Computed values

the transition state of the gas-phase ligand exchange MoOF4 + Al(C2H5)3 → MoO(C2H5)F3 + Al(C2H5)2F, singlet path, step 2 of 2 by ωB97X-D3(BJ) → Mo–F distance (bond broken in the reaction) 2.40 Å, MBO of the Mo–F bond that breaks in the reaction 0.21, Al–C distance (bond broken in the reaction) 2.71 Å, MBO of the Al–C bond that breaks in the reaction 0.09, d(Mo–C) for the bond formed by the reaction 2.21 Å, MBO of the Mo–C bond that forms in the reaction 0.92
the gas-phase protolysis MoCl3F2 + HF → MoCl2F3 + HCl by ωB97X-D3(BJ) → Mo–F internuclear separation for the new bond in the first-listed product 1.87 Å, Mayer bond order between the newly bonded Mo and F atoms in the first product 0.88, Mo Hirshfeld charge (first product) 0.91 e, d(H–Cl) of the new bond in the second product 1.28 Å, BO_Mayer(H–Cl) of the new bond in product 2 0.99